First-principles data

Compound & System & Theory & Remark & Result \\
\hline
silicon-doped zinc blende Al0.75Sc0.25N, 12.5% of cation sites, with vacancy compensation on 4.17% of cation sites & relaxed lattice parameters and positions (zero stress), one Al28Sc12Si6N48 SQS, no configurational averaging & r²SCAN+rVV10 & - & mean qB(Al) 2.49 e; mean qB(Sc) 1.87 e; mean qB(Si) 3.14 e; mean qB(N) -2.31 e \\
scandium-doped AlN, hexagonal BN-like polymorph with planarity enforced, 25% cation-site doping & in-plane lattice fixed to that of wurtzite (0001) at +1% biaxial strain, one Al36Sc12N48 special quasirandom structure & r²SCAN+rVV10 & - & mean qB(Al) 2.52 e; mean qB(Sc) 1.86 e; mean qB(N) -2.35 e \\
zinc blende Al0.83Sc0.17N with Ga on 16.7% of the cation sites & stress-free, one quasi-random Al32Sc8Ga8N48 cell & r²SCAN+rVV10 & - & mean qB(Al) 2.49 e; mean qB(Sc) 1.87 e; mean qB(Ga) 1.62 e; mean qB(N) -2.24 e \\
Al,Ge-codoped m-ZrO2 (P21/c), 12.5% Al and 6.25% Ge per cation site, compensating V_O on 3.12% of O sites & relaxed lattice parameters and positions (zero stress), one Zr26Al4Ge2O62 SQS, no configurational averaging & r²SCAN+rVV10 & - & mean qB(Al) 2.59 e; mean qB(Zr) 2.68 e; mean qB(Ge) 2.50 e; mean qB(O) -1.37 e \\
B-doped wurtzite AlN with B on 25% of cation sites & relaxed lattice parameters and positions (zero stress), one Al36B12N48 SQS, no configurational averaging & r²SCAN+rVV10 & - & mean qB(Al) 2.50 e; mean qB(B) 2.21 e; mean qB(N) -2.43 e \\
rock salt AlN with Mg on 16.7% of the cation sites and Ta on 8.33% of the cation sites & stress-free, one quasi-random Al36Mg8Ta4N48 cell & r²SCAN+rVV10 & - & mean qB(Al) 2.54 e; mean qB(Ta) 2.64 e; mean qB(Mg) 1.71 e; mean qB(N) -2.41 e \\
zinc blende AlN with Sb on 25% of the cation sites & stress-free, one quasi-random Al36Sb12N48 cell & r²SCAN+rVV10 & - & mean qB(Al) 2.49 e; mean qB(Sb) 1.45 e; mean qB(N) -2.23 e \\
polar orthorhombic (Pca21) ZrO2 with Al on 12.5% of the cation sites and Nb on 12.5% of the cation sites & stress-free, one quasi-random Zr24Al4Nb4O64 cell & r²SCAN+rVV10 & - & mean qB(Al) 2.60 e; mean qB(Zr) 2.69 e; mean qB(Nb) 2.87 e; mean qB(O) -1.35 e \\
Mg-Si co-doped h-BN-like AlN (4.17% Mg, 4.17% Si of cation sites), constrained to be planar & relaxed lattice parameters and positions (zero stress), one Al44Mg2Si2N48 SQS, no configurational averaging & r²SCAN+rVV10 & - & mean qB(Al) 2.53 e; mean qB(Mg) 1.71 e; mean qB(Si) 3.16 e; mean qB(N) -2.52 e \\
Al-doped tetragonal (P42/nmc) HfO2 with Al on 6.25% of cation sites and compensating vacancies on 1.56% of O sites & film constrained in plane to the (001) net of the polar phase, biaxially strained by +2%, own lowest-energy orientation, alloy modeled by one Hf30Al2O63 SQS & r²SCAN+rVV10 & the tetragonal cell is distorted, and is tetragonal only on average & mean qB(Al) 2.58 e; mean qB(Hf) 2.73 e; mean qB(O) -1.38 e \\
rock salt AlN with Mg on 4.17% of the cation sites and Sn on 4.17% of the cation sites & stress-free, one quasi-random Al44Mg2Sn2N48 cell & r²SCAN+rVV10 & - & mean qB(Al) 2.54 e; mean qB(Sn) 2.30 e; mean qB(Mg) 1.71 e; mean qB(N) -2.50 e \\
layered hexagonal Al0.75Sc0.25N with Zr donors on 12.5% of the cation sublattice and compensating metal-site vacancies on 4.17% of it, flat layers imposed & relaxed lattice parameters and positions (zero stress), one Al28Sc12Zr6N48 SQS, no configurational averaging & r²SCAN+rVV10 & - & mean qB(Al) 2.51 e; mean qB(Zr) 2.31 e; mean qB(Sc) 1.89 e; mean qB(N) -2.22 e \\
Zn and Si co-doped wurtzite Al0.75Sc0.25N (4.17% and 4.17% of cation sites, respectively) & relaxed lattice parameters and positions (zero stress), one Al32Sc12Si2Zn2N48 SQS, no configurational averaging & r²SCAN+rVV10 & - & mean qB(Al) 2.50 e; mean qB(Si) 3.14 e; mean qB(Sc) 1.89 e; mean qB(Zn) 1.08 e; mean qB(N) -2.31 e \\
Y-doped wurtzite Al0.67Sc0.33N with Y on 16.7% of cation sites & (0001)-oriented film at -2% biaxial strain, single Al24Sc16Y8N48 special quasirandom structure & r²SCAN+rVV10 & - & mean qB(Al) 2.49 e; mean qB(Sc) 1.87 e; mean qB(Y) 1.96 e; mean qB(N) -2.19 e \\
Zn and W co-doped wurtzite AlN (12.5% and 4.17% of cation sites, respectively) & relaxed lattice parameters and positions (zero stress), one Al40Zn6W2N48 SQS, no configurational averaging & r²SCAN+rVV10 & - & mean qB(Al) 2.50 e; mean qB(Zn) 1.10 e; mean qB(W) 2.50 e; mean qB(N) -2.32 e \\
(C, O)-codoped wurtzite Al0.75Sc0.25N (4.17% and 4.17% of anion sites, respectively) & relaxed lattice parameters and positions (zero stress), one Al36Sc12C2N44O2 SQS, no configurational averaging & r²SCAN+rVV10 & - & mean qB(Al) 2.49 e; mean qB(Sc) 1.89 e; mean qB(N) -2.36 e; mean qB(O) -1.63 e; mean qB(C) -2.72 e \\
Al–Y co-doped polar o-phase ZrO2 (Pca2_1) with Al on 3.12% and Y on 3.12% of cation sites, compensated by vacancies on 1.56% of O sites & relaxed lattice parameters and positions (zero stress), one Zr30AlYO63 SQS, no configurational averaging & r²SCAN+rVV10 & - & mean qB(Al) 2.58 e; mean qB(Zr) 2.69 e; mean qB(Y) 2.25 e; mean qB(O) -1.36 e \\
Al,Ce-codoped m-Hf0.5Zr0.5O2 (P21/c), 12.5% Al and 6.25% Ce per cation site, compensating V_O on 3.12% of O sites & relaxed lattice parameters and positions (zero stress), one Hf13Zr13Al4Ce2O62 SQS, no configurational averaging & r²SCAN+rVV10 & - & mean qB(Al) 2.59 e; mean qB(Hf) 2.71 e; mean qB(Zr) 2.68 e; mean qB(Ce) 2.39 e; mean qB(O) -1.38 e \\
wurtzite Al0.75Sc0.25N doped with Be on 18.8% of cation sites and charge-compensated by vacancies on 6.25% of the N sites & relaxed lattice parameters and positions (zero stress), one Al27Sc12Be9N45 SQS, no configurational averaging & r²SCAN+rVV10 & - & mean qB(Al) 2.49 e; mean qB(Be) 1.72 e; mean qB(Sc) 1.89 e; mean qB(N) -2.34 e \\
zb-AlN:Ca,Ge with Ca on 8.33% and Ge on 8.33% of cation sites & relaxed lattice parameters and positions (zero stress), one Al40Ca4Ge4N48 SQS, no configurational averaging & r²SCAN+rVV10 & - & mean qB(Al) 2.49 e; mean qB(Ge) 2.02 e; mean qB(Ca) 1.42 e; mean qB(N) -2.36 e \\
scandium-doped AlN, hexagonal BN-like polymorph with planarity enforced, 41.7% cation-site doping & in-plane lattice fixed to that of wurtzite (0001) at +2% biaxial strain, one Al28Sc20N48 special quasirandom structure & r²SCAN+rVV10 & - & mean qB(Al) 2.51 e; mean qB(Sc) 1.86 e; mean qB(N) -2.24 e \\
layered hexagonal (held flat) AlN with Y on 16.7% of the cation sites & clamped to the wurtzite phase's (0001) plane at -3% biaxial strain, one quasi-random Al40Y8N48 cell & r²SCAN+rVV10 & - & mean qB(Al) 2.48 e; mean qB(Y) 2.00 e; mean qB(N) -2.40 e \\
HfO2:(Al,Ta) in the polar Pca2₁ phase, on 3.12% and 3.12% of cation sites respectively & relaxed lattice parameters and positions (zero stress), one Hf30AlTaO64 SQS, no configurational averaging & r²SCAN+rVV10 & - & mean qB(Al) 2.60 e; mean qB(Hf) 2.73 e; mean qB(Ta) 3.04 e; mean qB(O) -1.37 e \\
rs-AlN with 16.7 cation% Zn and 8.33 cation% V & relaxed lattice parameters and positions (zero stress), one Al36Zn8V4N48 SQS, no configurational averaging & r²SCAN+rVV10 & - & mean qB(Al) 2.54 e; mean qB(V) 2.02 e; mean qB(Zn) 1.21 e; mean qB(N) -2.27 e \\